DFT results

| Compound | Space group | System | Method | Result |
|---|---|---|---|---|
| Tb-Fe-Al compound TbFe₄Al₈ | I4/mmm, tetragonal | (100) facet | r2SCAN | surface energy 1.64 J m⁻² |
| rubidium scandium chloride (Rb₃ScCl₆) | Fm-3m, cubic | - | r2SCAN | ρ 2.52 g/cm3; energy relative to the most stable decomposition products 63 meV per atom; atomization energy per atom 3.74 eV/atom |